First-principles data

DFT (PBE) predicts that β-PdCu (at p = 12 GPa) (remark: doubtful) has a near-Fermi-level density of states (DOS, window half-width ≈ 0.2 eV) of 0.695 states/eV per atom. DFT (PBE) predicts that fluorite-type Al₂Cu has a near-Fermi-level density of states (DOS, window half-width ≈ 0.2 eV) of 0.286 states/eV per atom and a mean carrier speed at the Fermi energy of 11.33 10⁵ m/s.